First-principles data

| crystal | space group | system | theory | cell volume per atom [A^3/atom] |
|---|---|---|---|---|
| HoCo3Ga2 | P6/mmm | - | DFT-PBE | 14.8 |
| LiSnSb | Cmc2_1 | - | DFT-PBEsol | 24.4 |
| Ge3SnO8 | P2/m | - | CHGNet 0.3.0+D3(BJ) (machine-learned potential) | 10.3 |
| zinc silicon nitride | P3m1 | 6 GPa | AM05 | 10.1 |